Crystal  Space group  Case  Method  Remark  Surface energy γ [J/m²]
(0 1 0) monoclinic Pd-Au-Sn compound Pd2Au3Sn2 surface  C2/m  d_slab = 8.7 Å  r2SCAN  -  0.98
(0 0 1) monoclinic ruthenium rhodium telluride RuRhTe4 surface  P21/c  d_slab = 12.8 Å  vdW-DF3-opt1  doubtful: it includes the strain energy of another functional's geometry  0.87
(1 0 0) orthorhombic yttrium zinc nitride Y3ZnN surface  Cmcm  d_slab = 3.5 Å  PBEsol  -  1.13
SrCa3Zn2  P4mm  (110) surface, 7.9 Å film  HSE06  doubtful: it includes the strain energy of another functional's geometry  0.52
(1 0 0) tetragonal radium beryllium phosphide RaBe2P2 surface  I4/mmm  d_slab = 9.4 Å  r2SCAN+D3(BJ)-ATM  -  1.04
(11-20) rhombohedral Cd3Zn2S2Te3 surface  R3m  d_slab = 8.5 Å  LDA  doubtful: it includes the strain energy of another functional's geometry  0.27
CeRh2B2C  I4/mmm  (100) surface, 3.8 Å film  BEEF-vdW  doubtful: it includes the strain energy of another functional's geometry  1.89
(0 0 1) tetragonal gadolinium nickel arsenide GdNi4As2 surface  P42/mnm  d_slab = 9.3 Å  PET-OMat-S (machine-learned potential)  -  1.69
(1 0 0) monoclinic Ag-Zn-In compound Ag4ZnIn2 surface  C2/m  d_slab = 11.6 Å  r2SCAN  -  0.77
(0 1 0) orthorhombic Ta-Mo compound Ta3Mo surface  Immm  d_slab = 6.9 Å  r2SCAN  -  2.78
(1 1 0) tetragonal V-Ir-Al compound V2Ir3Al surface  P4/mmm  d_slab = 7.9 Å  HSEsol+SOC  doubtful: it includes the strain energy of another functional's geometry  3.20
(11-20) hexagonal KHBr2 surface  P63/mmc  d_slab = 7.7 Å  r2SCAN  -  0.12
(1 0 0) orthorhombic La-Ir-Ni compound La2Ir2Ni surface  Immm  d_slab = 6.4 Å  r2SCAN  -  1.33
(0 1 0) monoclinic yttrium chromium carbide Y2Cr2C3 surface  C2/m  d_slab = 5.0 Å  HSE06  doubtful: it includes the strain energy of another functional's geometry  2.02
(0001) hexagonal Rh-Al compound RhAl3 surface  P63/mmc  d_slab = 11.6 Å  PBEsol  -  1.59
(1 1 0) tetragonal Y-Ru-Zn compound Y3Ru2Zn surface  P4/mmm  d_slab = 4.8 Å  PET-OMat-S (machine-learned potential)  -  1.07
Ga2SSeTe  Cm  (010) surface, 9.7 Å film  LDA  doubtful: it includes the strain energy of another functional's geometry  0.42
(0 0 1) tetragonal Ca-Y compound Ca8Y surface  I4/mmm  d_slab = 5.4 Å  PBEsol  -  0.54
(1 0 0) orthorhombic Au-Ga compound AuGa surface  Pnma  d_slab = 12.1 Å  r2SCAN  -  0.93
NiAgIn2  Imm2  (010) surface, 10.8 Å film  SevenNet-0 (machine-learned potential)  -  0.82
(1 1 0) tetragonal Nb-W-Mo compound Nb2WMo surface  P4/mmm  d_slab = 4.5 Å  PET-OMat-S (machine-learned potential)  -  2.51
(11-20) rhombohedral Co-Pt-Ni compound CoPt2Ni2 surface  R3m  d_slab = 5.3 Å  r2SCAN  -  2.05
(0 1 0) C54 TiGe2 surface  -  d_slab = 8.5 Å  r2SCAN  -  1.31
Ba2CuGe2O7  P-421m  (100) surface, 12.7 Å film  PBEsol+U  doubtful: it includes the strain energy of another functional's geometry  1.52